PBEsol on HSE06 geometries gives the carbon–fluorine complex (C(Al)–F(O)) in alpha-Al₂O₃ (R-3c) (charge +1, spin 1/2, about C1 symmetry, nucleus: C with 3 O at 1.39 to 1.40 Å, part of the defect and with the most spin) a ¹³C isotropic hyperfine parameter a_iso of 333 MHz, a dipolar part of the ¹³C hyperfine interaction, (A∥ − A_iso)/2 of 73.7 MHz and a Voronoi spin population of the atom of 0.628 electrons.
rev-vdW-DF2 with HSE06 band edges predicts that a substitutional bismuth impurity at the magnesium site in rutile MgF₂ (with the pure elements as reservoirs) (remark: not checked against measurements) has a defect formation enthalpy with the Fermi energy at midgap of 5.79 eV and a stable charge state q at midgap E_F of 1 e.
r2SCAN ΔSCF on r2SCAN+rVV10 geometries gives a surface Si atom (bonded to 4 Ti and 3 Si, and to N of the adsorbate; 0.1 Å below the adsorbate-free surface's top heavy atom) beside intact adsorbed NH on pristine (001) facet of C54-type TiSi₂ (coverage 0.64 per nm²) (remark: its lab check passed, but had no case like this; the thin slab distorts; the surface is metastable, as it has a lower form) a BE(Si 2p3/2) relative to the Fermi edge with single-line experimental calibration of 99.85 eV, a XPS chemical shift of Si 2p3/2 from the substrate component of 0.88 eV, an initial-state part of BE(Si 2p3/2) − BE(substrate Si 2p3/2) of 0.83 eV and a final-state term of ΔE_B(Si 2p3/2) relative to the substrate peak of 0.05 eV.
r²SCAN gives the fluorine–vacancy complex (F(O)–V(N)) in sinoite (Si₂N₂O) (charge -1, C1 symmetry) a F–Si bond length at the defect of 1.677 Å and a total spin moment m_spin of 1 μ_B.
harmonic transition-state theory on RPBE//rev-vdW-DF2 predicts that the reaction H2* → 2 H* on Al-terminated RuAl(100) precovered with 14.9 Al per nm² (1.07 nm² cell) (remark: the layer is metastable) has a log₁₀ of the forward rate constant k_f (s⁻¹) at 200 °C of 2.8, a log₁₀ of the forward rate constant k_f (s⁻¹) at 300 °C of 4.0, a log₁₀ of the forward rate constant k_f (s⁻¹) at 400 °C of 4.8, a log10 k_b (s⁻¹ per site, unit coverages) at 300 °C of 5.8 and a log10 of the probability of reaction per surface impingement from the gas at 300 °C of -8.0.
r²SCAN gives a Zn atom (neighbours O at 1.87, 1.94, 1.98 and 2.01 Å; nearest metal In at 3.05 Å; 2.19 Å from the defect) at an O vacancy (charge +2; the missing O was bonded to 2 In, 1 Ga and 1 Zn; nearest metals Zn at 2.2 Å, Ga at 2.3 Å, In at 2.5 Å, In at 2.5 Å and Ga at 3.2 Å) in amorphous InGaZnO_x (In/Ga/Zn molar ratio 4/1/1) (remark: not checked against measurements; a learned potential made the glass; includes a lasting rearrangement of the glass; without the cell's charged background, about 0.2 eV higher per unit of positive charge; with the core hole its sign may differ) a ΔE_B(Zn 1s, initial state) with respect to the pristine-film Zn average of 0.06 eV and an initial-state ΔBE(Zn 1s) vs. the same atom without the defect of -0.45 eV.
transition-state theory with Eckart tunneling on ωB97M-V//ωB97X-D3(BJ) predicts that the gas-phase silylation Ir(hfac)(CO)2 + SiH4 → Ir(SiH3)(CO)2 + Hhfac (Hhfac: hexafluoroacetylacetone (enol), hfac: hexafluoroacetylacetonate) (remark: not checked against measurements) has a log10 of the bimolecular rate constant in cm³/(molecule·s) at 100 °C (high-pressure limit) of -25.4, a log10 of the bimolecular rate constant in cm³/(molecule·s) at 200 °C (high-pressure limit) of -21.9, a log10 of the bimolecular rate constant in cm³/(molecule·s) at 300 °C (high-pressure limit) of -20.2 and a log10 of the bimolecular rate constant in cm³/(molecule·s) at 400 °C (high-pressure limit) of -19.0.
r²SCAN predicts that Hf₀.₅Zr₀.₅O₂ in the antipolar Pbca structure with a cation-site Sn doping level of 6.25% (clamped to the polar phase's (001) plane at 0% biaxial strain, in its own lowest orientation, one quasi-random Hf15Zr15Sn2O64 cell) (remark: not checked against measurements) has a short lattice constant of the pseudocubic cell of 5.023 Å, an intermediate pseudocubic lattice constant of 5.047 Å and a max(a_pc, b_pc, c_pc) of 5.275 Å.
binary-encounter-Bethe (BEB) theory on G0W0 levels//ωB97X-D3(BJ) gives gaseous GaFCl2 (name: dichlorofluorogallium) (remark: this method missed its lab check) a maximum total electron-impact ionization cross section of 9.75 Å².
r2SCAN+rVV10 gives a C atom (in C2H5Zn; bonded to 3 H and C) of reacted ZnEt2 (split into C2H6OZn (with OH from the slab, on O) and C2H5 (on Ge)) on Ge(100)-(2×1), with one OH and one H on each dimer, and every OH on the same side of the row (coverage 0.78 per nm²) (remark: other products may be lower) a C-H bond length (min) of 1.09 Å, a longest C–H bond of 1.10 Å, a d(C–C) of 1.53 Å and a vertical distance above the highest heavy atom of the adsorbate-free surface of 1.7 Å.
LAK on r2SCAN geometries predicts that an In atom (bonded to 5 O; to 6 O without the defect; 1.93 Å from the defect) at an O vacancy (charge 0; the missing O was bonded to 1 In, 1 Ga and 1 Zn; nearest metals Ga at 1.6 Å, Zn at 1.6 Å, In at 1.9 Å, Ga at 3.5 Å and Ga at 3.6 Å) in melt-quenched amorphous InGaZnO₄ (quench rate 3 K/ps) (remark: such values missed their lab check, which had only other elements; a learned potential made the glass) has a C_Q(¹¹⁵In) of -95 MHz.
r2SCAN molecular dynamics gives the recoil ejection of HfF from the surface of m-HfO₂(-111) surface, modified from bare by replacing O with 2 F (0.8 nm⁻²) (kick along the outward normal to the group HfF as a whole with ligands that it shared with its neighbours, which has 6 Hf-O and 2 F-Hf bonds to the surface and whose Hf lies 1.59 Å below the highest atom, 1.31 nm² cell at 0 K, one trajectory after a recoil of 22.75 eV, the departing fragment being the kicked atoms with any ligands that hung on them, less any that have broken away) (remark: may be off, as the trajectory didn't conserve energy well) a maximum force holding the departing fragment back of 6.60 eV/Å and a vertical rise of the escaping fragment at the force maximum of 1.47 Å.
r2SCAN+rVV10//rev-vdW-DF2 predicts that dmap(ads) + CH₃CH₂OH(ads) → Hdmap(ads) + CH₃CH₂O(ads) on Ni(111) (Hdmap: 1-dimethylamino-2-propanol, dmap: 1-dimethylamino-2-propoxide) (remark: the same calculation in rev-vdW-DF2 missed its lab check; the saddle has no imaginary mode on a rigid slab) has a reaction barrier referenced to the separately adsorbed reactants of 0.42 eV.
HSE06 on r2SCAN geometries predicts that crystalline GaP (F-43m) containing 6.25 Ge_Ga impurities per hundred Ga sites (1.5×10²¹ cm⁻³) (periodic array of neutral dopants, at the undoped r2SCAN lattice, no spin-orbit coupling) (remark: not checked against measurements; unreliable, as the coarse k-mesh may polarize the carriers falsely; its carriers are neither clearly free nor bound) has a valence band edge spin splitting (minority minus majority) of 0.017 eV.
LAK on r2SCAN geometries gives an O atom (bonded to 4 In at 2.09 to 2.53 Å) in amorphous InGaZnO_x (In/Ga/Zn molar ratio 2/1/1) (defect-free, quenched sample 8) (remark: such values missed their lab check; a learned potential made the glass) a nuclear quadrupole coupling constant C_Q of ¹⁷O of -3.05 MHz.
ωB97X-D3(BJ) predicts that the insertion SiCl₄(g) + GeH₂(g) → GeH₂ClSiCl₃(g) has a Si–Cl distance in the product (broken bond) of 3.58 Å, a Mayer bond order of the broken Si-Cl bond in the product of 0.03, a distance between the newly bonded Si and Ge atoms in the product of 2.35 Å, a Mayer bond order of the new Si-Ge bond in the product of 0.92, a distance between the newly bonded Ge and Cl atoms in the product of 2.15 Å and a Mayer bond order of the new Ge-Cl bond in the product of 1.01.
LAK ΔSCF on r2SCAN geometries gives an O atom (of a hydroxyl; neighbours Ga at 1.84 Å (which has 4 O), Zn at 2.05 Å (4 O); H at 0.981 Å; 0.98 Å from the defect) at interstitial H (charge +1; as a hydroxyl; nearest metals Ga at 2.4 Å, Zn at 2.5 Å, Ga at 3.1 Å, Ga at 3.2 Å and Ga at 3.3 Å) in amorphous InGaZnO_x (In/Ga/Zn molar ratio 1/4/1) (remark: a learned potential made the glass; includes a lasting rearrangement of the glass; without the cell's charged background, about 0.2 eV higher per unit of positive charge) a core-electron binding energy shift ΔCEBE of O 1s from the O mean in the defect-free film of 1.70 eV.
r²SCAN gives self-trapped holes (a peroxide at charge +2) in amorphous Ga-Zn oxide (Ga:Zn = 5:1) (remark: a learned potential made the glass; not checked against measurements, and a related check on crystals missed) a σ[ε(+2/0)] across sites at the VBM of 0.10 eV and a SD of ε(+2/0) − E_VBM over sites at the valence band top of 0.11 eV.
rev-vdW-DF2 gives an adlayer of RhCp on Rh(100) (1.82 nm² cell) (remark: at best metastable in rev-vdW-DF2; lies above a mixture of thinner and denser layers in rev-vdW-DF2) a work function at a coverage of 5.0 per nm² of 4.13 eV and an average net Bader charge on each adsorbate at 5.0 nm^-2 of -0.03 e.
r²SCAN predicts that the recoil ejection of Si from the surface of bare β-Si3N4(10-10) (kick along the outward normal to the Si atom, which has 3 Si-N bonds to the surface and lies 0.08 Å below the highest atom, 1.32 nm² cell at 0 K) has a mean length of its Si–N bonds with the surface prior to the kick of 1.64 Å, a net Bader charge of the kicked silicon atom prior to recoil of 2.96 e and a mean partial charge from Bader analysis on the nitrogen attached to it before momentum transfer of -2.28 e.
BEEF-vdW on rev-vdW-DF2 geometries predicts that an ordered monolayer of the thiol C18H38S (R-SH → RS* + ½ H2, R = octadecyl) on (0001) face of bare ruthenium (remark: not checked against measurements; a small difference, which magnifies errors) has a reaction energy ΔE_r per molecule inserted into the monolayer (from 3.97 to 4.54 molecules/nm², negative if downhill) of -3.5 eV and a reaction energy ΔE_r per molecule inserted into the monolayer (from 4.54 to 5.29 molecules/nm², negative if downhill) of -3.9 eV.
r2SCAN+rVV10 on rev-vdW-DF2 geometries gives an ordered monolayer of the phosphonic acid C11H26NO3P (R-PO(OH)2 → RPO3H* + ½ H2, R = 11-aminoundecyl) on (110) face of bare tungsten (3.54 molecules per nm², 1 per cell) (remark: not checked against measurements) a monolayer formation energy per molecule from the uncoated substrate and the vapor (negative values favorable) of -3.83 eV and a bare-substrate work function of 5.02 eV.
one-shot HSE06 on r2SCAN+rVV10 orbitals and geometries gives a free-standing (001) slab of polar orthorhombic (Pca21) Hf₀.₅Zr₀.₅O₂ with 6 cation layers (polar axis c, Hf and Zr in alternate planes, 1×2 cell, with 2 × (OH⁻ added on the positive face and H⁺ added on the negative face), doped with 1 N for O and 1 F for O per 53 Å² cell, dopants in the outermost cation layer at the polarization's positive face) (remark: not checked against measurements; includes a lasting rearrangement of the host) an E_sol(N), HF and NH₃ consumed, H₂O released of 0.102 eV per N.
r2SCAN+rVV10 predicts that H adsorbed on clean Au(100), coverage 11.9 nm⁻² (1.34 nm² cell) has a pre-modification mean Bader charge of surface Au that becomes bonded to 2 added H of -0.05 e, a final-state mean Bader charge of surface gold bonded to 2 added H of 0.07 e, a mean d(Au–Au) of intact back bonds, pre-modification, surface Au receiving 2 added H of 2.891 Å and a d_bb(Au–Au), mean over intact back bonds, after modification, surface Au bonded to 2 added H of 2.917 Å.
RPBE//rev-vdW-DF2 gives the reaction Co(Me-amd)2* → Co(Me-amd)* + Me-amd* on Co/Si-terminated CoSi(100) precovered with 14.1 Si per nm² (1.56 nm² cell, Me-amd: N,N'-dimethylacetamidinate) (remark: the surface itself rearranges; the barrier may be far too high, as the path may not begin at the reactant's lowest pose; the saddle is mainly another motion than the bond's breaking; DFT didn't follow the whole path) a barrier height from the adsorbed reactant to the transition state of 2.02 eV.
r²SCAN predicts that TaIr (Pmma) (remark: not checked against measurements; the lattice has imaginary phonons at 295 K in one or more functionals) has a total Fermi surface area, summed over both spins of 34.4 Å⁻², an average Fermi velocity of 5.39 ×10⁵ m/s and an electronic density of states at the Fermi energy, N(E_F) of 0.700 states/(eV atom).
ωB97M-V/SMD//B3LYP-D4 predicts that the first transition state in the aqueous cleavage of the Si-C bond of Si(OH)F2-CH2SiH3 (a cluster model of SiC or SiCO) by NH2O⁻ (3 further explicit waters, etchant at 1 mol/L, associative path; at this point: 2 Si-O bonds form and H transfer) has a Wiberg bond index of the Si–C bond to the leaving group of 0.73, an IAO charge on the central Si atom of 1.83 e and an IAO atomic charge on the departing C atom of -1.12 e.
r²SCAN gives Cr at the Σ17 (530)/[001] STGB of body-centered cubic Mo (one solute atom per 0.87 nm²) (remark: only its sign was checked against measurements) a Rice-Wang embrittlement energy per solute atom, signed negative for embrittlers and positive for cohesion enhancers, solute at its lowest-energy site on either fracture surface of -0.46 eV and a ΔW_sep (solute at its lowest-energy fracture-surface site) of -0.08 J m-2.
HSE06 on r2SCAN geometries gives an O atom (bonded to 1 In and 3 Zn; 3.70 Å from the defect) at an O vacancy holding two H (charge 0; as two H on metals; the missing O was bonded to 4 Zn; nearest metals Zn at 1.7 Å, Zn at 2.0 Å, Zn at 2.5 Å, Zn at 3.1 Å and Zn at 3.4 Å) in amorphous indium-zinc oxide (1:3 In:Zn) (remark: such values missed their lab check; a learned potential made the glass; includes a lasting rearrangement of the glass) a nuclear quadrupole coupling constant C_Q of ¹⁷O of 1.76 MHz.
r²SCAN predicts that a freestanding 0.84-nm-thick (100)-oriented thin film of Cu₃Al (Pmmn) (with the a axis shorter than b, 4 atomic layers, 300 K, current along [010]) (remark: not checked against measurements) has a Sharvin conductance per unit width of 9.53 G₀/nm, a Sharvin conductance per unit area of 0.881 ×10¹⁵ S/m², a ballistic conductance per unit area relative to bulk of 0.935 and a ratio of electrical conductivity to that of the bulk for a common constant relaxation time of 0.880.
LDA gives Pca2₁ ZrO₂ with 6.25% In on cation sites, compensated by vacancies on 1.56% of O sites (clamped to the polar phase's (111) plane at +2% biaxial strain, in its own lowest orientation, one quasi-random Zr30In2O63 cell) (remark: not checked against measurements) a short lattice constant of the pseudocubic cell of 5.064 Å, an intermediate pseudocubic lattice constant of 5.072 Å and a max(a_pc, b_pc, c_pc) of 5.261 Å.
LAK with a full core hole on r2SCAN geometries gives an O atom (neighbours Zn at 1.96 Å (which has 4 O), In at 2.13 Å (5 O), In at 2.17 Å (6 O), In at 2.22 Å (5 O)) in amorphous InGaZnO_x (In/Ga/Zn molar ratio 5/1/6) (defect-free, quenched sample 7, 1 eV broadening, energy scale calibrated to ZnO's measured peak) (remark: not checked against measurements; a learned potential made the glass) a σ_peak (O K-edge absorption, 1st of 3 peaks) of 1.24 Mb, a X-ray absorption cross-section σ at the 2nd of 3 O K-edge peaks of 0.54 Mb and a photoabsorption cross-section σ at the 3rd of 3 O K-edge peaks of 0.43 Mb.